Simulation summary

Task: estimate the DFT (r2SCAN) result for the Sr-La-Pd compound Sr₅La₂Pd₁₇ (space group P3m1, trigonal).
Answer: compression modulus 104 GPa